Crystal	Space group	Functional	Remark	top zone-centre optical mode [1/cm]
Mn2SnO4	Imma	r2SCAN+U	without LO-TO splitting	619
monoclinic CsLi<sub>2</sub>(OH)<sub>3</sub>	No. 11	DFT-r2SCAN	without LO-TO splitting	3822